Calculations on Ca4RhAg3 (R-3m) with r2SCAN meta-GGA yield a near-Fermi-level density of states (DOS, window half-width ≈ 0.4 eV) of 0.482 states/eV per atom.
With DFT (PBEsol), we obtain for the (100) facet of orthorhombic BaRu2O6 (Pbam) (9.0 Å film) a near-Fermi-level density of states (DOS, window half-width ≈ 0.2 eV) of 0.538 states/eV per atom.
With DFT (PBEsol), we obtain for a (10-11) film of Fe4Ni (about 8 Å thick ({733} on the underlying cubic axes), with Cu for the outermost Fe) a calculated electronic band gap of 0.00 eV.
Calculations on rhombohedral Ti3CuAg2Al9 (R3) with MACE-MPA-0 (machine-learned potential) yield a highest zone-center phonon frequency of the computed cell of 338.7 cm-1 and an alloy formation enthalpy from the P3m1 parent compounds TiCuAl3 and TiAgAl3 of 3.083 meV/atom.
Calculations on a germanium atom occupying an aluminum lattice site (Ge_{Al}) in tetragonal Ni2CuAl (I4/mmm) (1 in 8) with r2SCAN meta-GGA yield a near-Fermi-level density of states (DOS, window half-width ≈ 0.4 eV) of 0.380 states/eV per atom.
Calculations on rhombohedral Co3NiCu3 (R3m) with MACE-MPA-0 (machine-learned potential) yield a minimum optical phonon frequency ω_min at the Γ point (imaginary modes negative) of 55.59 cm-1.
With SCAN+rVV10, we obtain for a bismuth atom occupying a sulfur lattice site (Bi_{S}) (site 2 of 3) in monoclinic TiS3 (P21/m) (1 in 24) (remark: doubtful: the cell isn't fully relaxed) a substitution energy E_sub of 1.97 eV.
Calculations on Cr substituting for Cu in PtCu3 (Pm-3m) (1 in 24) with DFT (PBEsol) yield a substitution energy E_sub of 0.44 eV.